Simulation summary

crystal; symmetry; method; remark; formation energy [eV/atom]
Pt6CrNb; P4/mmm, No. 123; DFT-r2SCAN; -; -0.5
Hf4Mn2Fe3Co3; C2/m; DFT-r2SCAN; doubtful: it includes the strain energy of another functional's geometry; -0.2
Ga2IrLa; Cmcm, No. 63; DFT-r2SCAN; -; -0.8
Mn2SnAl; P4/mmm; DFT-r2SCAN; doubtful: it relaxed to a cell whose proportions differ from the given one's by over 8%; 0.0
Mg2Ge3ZnO6; Pm; DFT (LDA); doubtful: it includes the strain energy of another functional's geometry; -1.8
Al2Ga2As3Sb; P3m1, No. 156; rSCAN; -; -0.5
HfTiV2N4; Pmm2; AM05; doubtful: it includes the strain energy of another functional's geometry; -1.4
PtRhFeV; Pmmm, No. 47; LAK; doubtful; -0.5
BiPb3O6; R-3, No. 148; DFT-r2SCAN; -; -1.1
Ni2VZrSi4; P4mm, No. 99; DFT-PBEsol; -; -0.6
MnCsO2; Fd-3m, No. 227; DFT-r2SCAN; -; -1.8
Co2Cu; I4/mcm; MS-PBEl; doubtful: it includes the strain energy of another functional's geometry; 0.4
CaAlSbS; R3m; DFT (LDA); doubtful: it includes the strain energy of another functional's geometry; -1.0
TaMoS4; Pmmn, No. 59; HSE06+D3(BJ); -; -1.2
Zn3InBiSe6; R3; DFT-r2SCAN; -; -0.6
MnAgSi; P4/nmm, No. 129; DFT-PBEsol; -; 0.0